| Formula | Case | Method | Remark | Result |
|---|---|---|---|---|
| amorphous In-Ga-Zn-O (In:Ga:Zn = 3:1:1) | O atom (bonded to 1 In, 1 Ga and 1 Zn; to 2 In, 1 Ga and 1 Zn without the defect; 2.61 Å from the defect) at an O vacancy holding one H (charge -1; as H on metal; the missing O was bonded to 2 In and 2 Zn; nearest metals Zn at 1.7 Å, Zn at 1.9 Å, In at 2.4 Å, Zn at 2.5 Å and Ga at 3.2 Å) | HSE06 on r2SCAN geometries | such values missed their lab check; a learned potential made the glass; it may ionize in a larger cell; metals trap two of the electrons, and in HSE06 such forms are almost never as stable as charge +1; includes a lasting rearrangement of the glass | ¹⁷O NMR quadrupolar coupling parameter C_Q 5.53 MHz |
| amorphous In-Ga-Zn-O (In:Ga:Zn = 1:1:2) | O atom (bonded to 1 In and 2 Zn; to 2 In and 2 Zn without the defect; 3.50 Å from the defect) at an O vacancy (charge +2; the missing O was bonded to 1 Ga and 3 Zn; nearest metals Zn at 2.1 Å, Zn at 2.3 Å, Ga at 2.9 Å, Zn at 2.9 Å and Zn at 3.4 Å) | HSE06 on r2SCAN geometries | such values missed their lab check; a learned potential made the glass | ¹⁷O NMR quadrupolar coupling parameter C_Q 2.99 MHz |
| amorphous Ga-Zn oxide (Ga:Zn = 5:1) | O atom (bonded to 4 Ga; to 3 Ga without the defect; 3.95 Å from the defect) at an O vacancy holding one H (charge -1; as H on metal; the missing O was bonded to 3 Ga; nearest metals Ga at 1.9 Å, Ga at 2.0 Å, Ga at 2.5 Å, Ga at 2.9 Å and Zn at 3.0 Å) | LAK on r2SCAN geometries | such values missed their lab check; a learned potential made the glass; metals trap two of the electrons; includes a lasting rearrangement of the glass; the sign means little, as η is near 1 | ¹⁷O NMR quadrupolar coupling parameter C_Q -2.54 MHz |
| amorphous Ga2O3 | O atom (neighbours Ga at 1.85 Å (which has 4 O), Ga at 1.87 Å (4 O), Ga at 1.95 Å (5 O); 3.12 Å from the defect) at an O vacancy (charge 0; the missing O was bonded to 3 Ga; nearest metals Ga at 1.6 Å, Ga at 1.7 Å, Ga at 1.8 Å, Ga at 3.2 Å and Ga at 3.4 Å) | r2SCAN | such values missed their lab check; a learned potential made the glass | ¹⁷O NMR quadrupolar coupling parameter C_Q 6.21 MHz; EFG tensor asymmetry 0.32 |
| amorphous In-Ga-Zn-O (In:Ga:Zn = 1:3:6) | O atom (bonded to 1 In, 1 Ga and 2 Zn; 2.34 Å from the defect) at an O vacancy holding one H (charge +1; as H on metal; the missing O was bonded to 1 Ga and 3 Zn; nearest metals Zn at 1.6 Å, Ga at 2.3 Å, Zn at 2.5 Å, Ga at 3.0 Å and Zn at 3.2 Å) | HSE06 on r2SCAN geometries | such values missed their lab check; a learned potential made the glass; the sign means little, as η is near 1 | ¹⁷O NMR quadrupolar coupling parameter C_Q -2.45 MHz |
| amorphous In-Ga-Zn oxide (In:Ga:Zn = 1:3:2) | O atom (bonded to 2 Ga and 1 Zn; 2.98 Å from the defect) at an O vacancy with one H 3.6 Å away (charge -1; as H on metal; the missing O was bonded to 1 Ga and 3 Zn; the metals nearest to the vacant site are Zn at 1.2 Å, Ga at 1.6 Å, Zn at 2.4 Å, Ga at 3.0 Å and Ga at 3.5 Å) | LAK on r2SCAN geometries | such values missed their lab check; a learned potential made the glass; metals trap two of the electrons, and in HSE06 such forms are almost never as stable as charge +1 | ¹⁷O NMR quadrupolar coupling parameter C_Q 3.70 MHz |
| amorphous In-Ga-Zn-O (In:Ga:Zn = 3:2:1) | O atom (bonded to 1 In, 1 Ga and 1 Zn; 3.00 Å from the defect) at interstitial H (charge -1; as H on metal; nearest metals Ga at 1.6 Å, Zn at 1.8 Å, Ga at 2.9 Å, Ga at 3.2 Å and In at 3.4 Å) | r2SCAN | such values missed their lab check; a learned potential made the glass; usually not the lowest form at this charge | ¹⁷O NMR quadrupolar coupling parameter C_Q 5.48 MHz; EFG tensor asymmetry 0.81 |
| amorphous In-Ga-Zn-O (In:Ga:Zn = 4:1:1) | O atom (bonded to 3 In and 1 Zn; 3.30 Å from the defect) at interstitial H (charge -1; as a hydroxyl; nearest metals Zn at 2.4 Å, In at 2.7 Å, In at 3.1 Å, Ga at 3.1 Å and Ga at 3.2 Å) | HSE06 on r2SCAN geometries | such values missed their lab check; a learned potential made the glass; it may ionize in a larger cell; metals trap two of the electrons, and in HSE06 such forms are almost never as stable as charge +1; includes a lasting rearrangement of the glass | ¹⁷O NMR quadrupolar coupling parameter C_Q 2.65 MHz |
| amorphous InGaZnO₄ generated with a cooling rate of 270 K/ps | O atom (bonded to 2 Ga and 1 Zn; 2.48 Å from the defect) at an O vacancy with one H 2.1 Å away (charge -1; as H on metal; the missing O was bonded to 1 Ga and 3 Zn; the metals nearest to the vacant site are Ga at 1.7 Å, Zn at 1.8 Å, Zn at 2.0 Å, Zn at 2.6 Å and Zn at 2.7 Å) | HSE06 on r2SCAN geometries | such values missed their lab check; a learned potential made the glass; it may ionize in a larger cell; metals trap two of the electrons, and in HSE06 such forms are almost never as stable as charge +1; includes a lasting rearrangement of the glass | ¹⁷O NMR quadrupolar coupling parameter C_Q 5.59 MHz |
| amorphous In-Ga-Zn oxide (In:Ga:Zn = 2:1:3) | O atom (bonded to 1 In and 3 Zn at 1.90 to 2.20 Å), defect-free, quenched sample 3 | r2SCAN | such values missed their lab check; a learned potential made the glass | ¹⁷O NMR quadrupolar coupling parameter C_Q -1.94 MHz; EFG tensor asymmetry 0.54 |
| amorphous In-Ga-Zn oxide (In:Ga:Zn = 1:2:1) | O atom (bonded to 2 In and 2 Zn at 1.96 to 2.22 Å), defect-free, quenched sample 7 | r2SCAN | such values missed their lab check; a learned potential made the glass | ¹⁷O NMR quadrupolar coupling parameter C_Q -1.88 MHz; EFG tensor asymmetry 0.80 |
| amorphous In₂O₃ | O atom (bonded to 3 In; 3.62 Å from the defect) at an O vacancy with one H 3.8 Å away (charge -1; as H on metal; the missing O was bonded to 3 In; the metals nearest to the vacant site are In at 1.8 Å, In at 1.9 Å, In at 2.2 Å, In at 3.5 Å and In at 3.5 Å) | LAK on r2SCAN geometries | such values missed their lab check; a learned potential made the glass; it may ionize in a larger cell; metals trap two of the electrons, and in HSE06 such forms are almost never as stable as charge +1; the sign means little, as η is near 1 | ¹⁷O NMR quadrupolar coupling parameter C_Q 3.82 MHz |
| amorphous gallium zinc oxide with an atomic Ga:Zn ratio of 1:1 | O atom (bonded to 2 Ga and 1 Zn; 3.55 Å from the defect) at an O vacancy (charge 0; the missing O was bonded to 1 Ga and 3 Zn; nearest metals Zn at 1.5 Å, Zn at 1.6 Å, Zn at 1.9 Å, Ga at 1.9 Å and Zn at 3.7 Å) | r2SCAN | such values missed their lab check; a learned potential made the glass; the sign means little, as η is near 1 | ¹⁷O NMR quadrupolar coupling parameter C_Q -4.49 MHz; EFG tensor asymmetry 0.97 |
| amorphous indium gallium oxide with an atomic In:Ga ratio of 2:1 | O atom (bonded to 3 In and 1 Ga; 2.94 Å from the defect) at an O vacancy holding one H (charge +1; as H on metal; the missing O was bonded to 4 In; nearest metals In at 2.1 Å, In at 2.1 Å, In at 2.4 Å, In at 2.5 Å and Ga at 3.4 Å) | LAK on r2SCAN geometries | such values missed their lab check; a learned potential made the glass | ¹⁷O NMR quadrupolar coupling parameter C_Q 3.11 MHz |
| amorphous indium zinc oxide with an atomic In:Zn ratio of 1:2 | O atom (bonded to 3 In; 3.32 Å from the defect) at an O vacancy (charge 0; the missing O was bonded to 2 In and 2 Zn; nearest metals In at 1.8 Å, Zn at 1.8 Å, Zn at 2.5 Å, In at 2.7 Å and Zn at 3.1 Å) | r2SCAN | such values missed their lab check; a learned potential made the glass; the sign means little, as η is near 1 | ¹⁷O NMR quadrupolar coupling parameter C_Q 3.75 MHz; EFG tensor asymmetry 0.91 |
| amorphous In-Ga oxide (In:Ga = 1:2) | O atom (bonded to 2 In and 1 Ga; 3.06 Å from the defect) at an O vacancy (charge 0; the missing O was bonded to 3 Ga; nearest metals Ga at 1.6 Å, Ga at 1.7 Å, Ga at 2.3 Å, Ga at 2.9 Å and Ga at 3.1 Å) | LAK on r2SCAN geometries | such values missed their lab check; a learned potential made the glass | ¹⁷O NMR quadrupolar coupling parameter C_Q 2.80 MHz |